With rev-vdW-DF2, we obtain for Al(EtCp)(CH3)2 adsorbed on Al-terminated RuAl(100) a shortest Al(adsorbate)–Al(surface) bond length of 2.50 Å, a shortest interfacial Al–Ru bond, adsorbate Al to surface Ru of 2.70 Å, a shortest interfacial C–Al bond, adsorbate C to surface Al of 2.10 Å, a longest Al–C bond in the adsorbed species of 2.37 Å and a longest carbon-carbon bond length in the adsorbate of 1.59 Å. Calculations on the first transition state in the aqueous cleavage of the Si-Si bond of SiF-Si at a corner of a ten-atom cage cut from silicon and capped with H, as on a (111) face (a cluster model of silicon) by HF (3 further explicit waters, etchant at 1 mol/L, associative path; at this point: Si-F forms and 2 H transfers) with B3LYP-D4/C-PCM yield a length of the Si–Si bond to the leaving group of 2.353 Å, an imaginary frequency magnitude of 365 cm⁻¹, a silicon–fluorine separation along the forming bond of 1.947 Å and an angle between the incoming and leaving groups at the reaction center of 87 degrees. With LAK, we obtain for AuCu3-type LuPd3 (r2SCAN structure) a product of bulk resistivity and electron mean free path, ρ₀λ, for constant mean free path of 15.6 ×10⁻¹⁶ Ω m². Calculations on hexanethiol adsorbed on clean (0001) surface of ruthenium (1.01 nm² cell) with optB88-vdW//r2SCAN+rVV10 (remark: not checked against measurements) yield an adsorption energy for molecular (undissociated) adsorption, negative if favourable of -1.95 eV.